Simulation summary

When an O atom (bonded to 3 In and 2 Ga; 3.25 Å from the defect) at an O vacancy holding one H (charge +1; as H on metal; the missing O was bonded to 2 In, 1 Ga and 1 Zn; nearest metals Ga at 2.0 Å, In at 2.3 Å, Zn at 2.3 Å, In at 2.4 Å and Zn at 3.3 Å) in non-crystalline InGaZnO4 is calculated with HSE06 on r2SCAN geometries (remark: such values missed their lab check; a learned potential made the glass; the sign means little, as η is near 1), the C_Q(¹⁷O) is -2.80 MHz.